- Ba2CN2I2 [C2/m], neutral I-on-C antisite, 28-atom cell, from the pure elements: PBEsol defect formation enthalpy ΔH$_f$ 5.2 eV
- Ti$_3$TaNb, thin (110)-oriented layer, ~10 Å thick, indexed on the ordered crystal's axes, outermost Nb replaced by Sc: HSE06 calculated E$_g$ 0.0 eV
- Zn$_4$SSe$_3$(010) slab [Cm], 5.9 Å thick layer: r²SCAN calculated E$_g$ 2.6 eV
- Ag$_3$Te [Pm$\bar{3}$m], V$_\text{Ag}^{0}$ center, 32-atom simulation cell, Ag-rich chemical potentials: HSE06 (remark: doubtful: it includes the strain energy of another functional's geometry) defect formation enthalpy ΔH$_f$ 0.1 eV
- SrPtZn(11$\bar{2}$0) slab [P$\bar{6}$m2], 4.3 Å thick layer: r2SCAN+rVV10 vacuum work function 3.0 eV
- LiPdH(110) slab [P4/mmm], 9.7 Å thick layer: WC (remark: doubtful) vacuum work function 3.1 eV
- MgYPt2 [P4/mmm], (110) surface, 7.3 Å film: TM (remark: doubtful: it includes the strain energy of another functional's geometry) surface energy γ 1.3 J/m^2
- Na$_2$LiRh$_3$S$_6$ [R$\bar{3}$]: SOGGA ΔE$_f$ -0.8 eV per atom